Computed values

At the HSE06 ΔSCF on r2SCAN geometries level, an O atom (neighbours Ga at 1.81 Å (which has 4 O), Zn at 1.89 Å (3 O), Zn at 1.97 Å (4 O); 2.97 Å from the defect) at an O vacancy holding one H (charge +1; as H on metal; the missing O was bonded to 2 Ga and 2 Zn; nearest metals Zn at 1.6 Å, Zn at 2.2 Å, Ga at 2.3 Å, Ga at 2.6 Å and Ga at 3.5 Å) in InGaZnO4 quenched into the amorphous state at 3 K ps⁻¹ (remark: not checked against measurements; a learned potential made the glass; without the cell's charged background, about 0.2 eV higher per unit of positive charge) shows a core-level O 1s binding-energy shift (relative to its element's mean in the defect-free film) of -0.59 eV. At the optB88-vdW//rev-vdW-DF2 level, CHCHCHCHC on Si-terminated h-MoSi2(10-11) (remark: the same calculation in rev-vdW-DF2 missed its lab check) shows a formation energy (against CH4(g) and H2(g)) of 4.93 eV. According to rev-vdW-DF2, 2H-WS2 (monolayer, free-standing), defect: V_W has a most stable charge with Fermi level in mid gap of 0.00 e. According to r2SCAN+rVV10, the etch step (*O)SiF3 + PF3(g) → *OPF2 + SiF4(g) (PF3 breaking the last Si-O back bond; once the site has reacted with 2 HF) on SiO2 (amorphous, OH surface density 4.1/nm²) (initial coordination shell of the reacting Si: 3 F at 1.56, 1.57 and 1.57 Å plus 1 O at 1.60 Å, scissile bond 1.60 Å, supercell area 1.45 nm²) (remark: not checked against measurements; a better way to the gas may need less; one patch of a glass that a learned potential made; one site of one small amorphous model; the surface is metastable, as it has a lower form) has a desorption energy of the gaseous product of 0.33 eV. At the DFT-r2SCAN level, O_i in ZB GaAs (ground-state configuration in each charge state) shows an isotropic principal value of the elastic dipole (positive if it expands the crystal) (charge -2, Fermi level at the valence band top) of 3.5 eV. At the DFT-r2SCAN level, positive (interstitial-type) Frank partial with an S interstitial in Si in Fd-3m, No. 227 (Burgers vector 1/3⟨111⟩, line along ⟨110⟩, fault plane (111), core structure: 5/7 ring, with every atom fourfold, one defect per 15.4 Å of line) shows a distance from S to its nearest atom (in the bulk, charge 0) of 2.1 Å, a Löwdin charge of S (in the bulk, charge 0) of -0.22 e and a relaxation volume (in the bulk, charge 0) of 18.8 Å³. At the r2SCAN + Boltzmann transport with electron-phonon scattering level, BaPd in Cmcm (axes a < c < b) (remark: this method missed its lab check on Hall coefficients for a constant mean free path; so anisotropic that a polycrystal's value can lie far from the mean; may not be converged; the functionals disagree on the Hall coefficient's sign) shows an ordinary weak-field Hall coefficient at 295 K (negative if electron-like) (field along a) of 87.6 ×10⁻¹⁰ m³/C, an ordinary weak-field Hall coefficient at 295 K (negative if electron-like) (field along b) of -8.09 ×10⁻¹⁰ m³/C, an ordinary weak-field Hall coefficient at 295 K (negative if electron-like) (field along c) of -33.6 ×10⁻¹⁰ m³/C, an ordinary weak-field Hall coefficient at 295 K (negative if electron-like) (averaged over directions) of 15.3 ×10⁻¹⁰ m³/C and a phonon-limited Hall mobility at 295 K (from the means over directions) of 42 cm²/(V s). According to r2SCAN-D4//ωB97X-D3(BJ), the gas-phase silylation Ta(CH3)3Cl2 + Si2H6 → Ta(SiH3)(CH3)3Cl + SiH3Cl (remark: not checked against measurements) has a reaction enthalpy at 298 K of 99.0 kJ/mol. At the PBE0-D3(BJ)//ωB97X-D3(BJ) level, gaseous SnI3 (name: tin triiodide) (remark: not checked against measurements; probably a little low, as the bonds to iodine come out too short) shows a vertical electron affinity of 3.07 eV and an anion vertical detachment energy of 3.92 eV. At the r2SCAN ΔSCF on r2SCAN+rVV10 geometries level, a C atom (in CH2; bonded to 2 H, and to 2 Ir of the surface) of the adsorbed product of the step Me* → CH2* + H* (earlier: Me is adsorbed alone) on pristine Ir(111) (coverage 0.98 × 10¹⁴ cm⁻²) (remark: the product may have lower forms) shows a core-level C 1s binding energy (from the Fermi level, calibrated to one measured line) of 283.02 eV. At the r2SCAN+rVV10 level, Cu adatom on freestanding h-BN (monolayer) with a Stone-Wales bond-rotation defect (as-landed position, atom supplied from below) (remark: this method missed its lab check; the atom heals the defect) shows a height above the sheet's mid-plane of -2.19 Å. At the vdW-DF2 level, Ru(EtCp)2 adsorbed on bare Mo(110) (intact molecule, surface coverage 0.89 nm^-2) (remark: the same calculation in r2SCAN+rVV10 missed its lab check; partly dissociated, with a bond stretched by over 18%) shows an adsorption energy (negative if bound) of -0.50 eV.